| Crystal | Space group | Case | Functional | Remark | Atomic volume [Å^3/atom] |
|---|---|---|---|---|---|
| monoclinic Ra2SrCaBr8 | C2/m | - | HSE06 | - | 36.6 |
| tetragonal Li2TlGaTe4 | I-4 | [001] axis strained uniaxially by +2% | PBEsol+D3 | - | 30.5 |
| tetragonal YTaAs | I4/mmm | +2.25% biaxial strain parallel to (001) | GGA-PBEsol | - | 20.5 |
| BeCdZn2S4 | Cm | - | r²SCAN | - | 19.5 |
| orthorhombic Hg4Se3Te | Amm2 | - | Stillinger-Weber (force field) | - | 29.5 |
| trigonal V5Mo | P-3m1 | +1.2% biaxial strain parallel to (0001) | HISS | doubtful: it relaxed to a cell whose proportions differ from the given one's by over 8% | 13.4 |
| tetragonal MgZr2Rh | P4mm | at p = 3 GPa | GGA-PBEsol | - | 18.6 |
| tetragonal CuIn3N2S2 | P-4m2 | - | MACE-MPA-0 (machine-learned potential) | - | 18.8 |